Computed values

Within r2SCAN+rVV10, C₁₀H₁₄Cl₂MnN₂O₂ (space group No. 2) is found to have a 2p-projected electron count per N site in the occupied bands of 3.2, a nitrogen 2p band centre (filled states only, valence band top at zero) of -4.97 eV, a 1s-projected electron count per H site in the occupied bands of 0.6, a hydrogen 1s band centre (filled states only, valence band top at zero) of -7.16 eV, a 3d-projected electron count per Mn site in the occupied bands of 5.2 and a manganese 3d band centre (filled states only, valence band top at zero) of -2.03 eV.
Within r²SCAN, Zr₄InC₂Sb (space group No. 187) is found to have a single-crystal elastic constant C11 of 217 GPa, a single-crystal elastic constant C12 of 94.9 GPa, a single-crystal elastic constant C13 of 81.4 GPa, a single-crystal elastic constant C33 of 239 GPa and a single-crystal elastic constant C44 of 87.3 GPa.